Computed values

r²SCAN gives CuAl(1 0 0) (C2/m) (Cu-terminated, with Al beneath) an electron work function of 4.53 eV. r²SCAN gives CaW₂O₆(0 1 0) (Pmn2₁) (terminated by 2 O, with Ca beneath) an electron work function of 3.65 eV. r²SCAN predicts that Mg₄Ir₇As₆(1 1 1) (Im3̄m) (terminated by 3 As, with Mg₄Ir₆ beneath) has an electron work function of 4.30 eV. r²SCAN gives Zr₂Cr₄Si₅(1 1 0) (Ibam) (Si-terminated, with Si and 3 Cr beneath) an electron work function of 4.92 eV.